{"compound": "BiSbI₆", "space_group": "R3, No. 146", "system": "ultrathin sheet, 2 monolayers", "method": "PBEsol+D3", "VBM depth below vacuum [eV]": 6.25}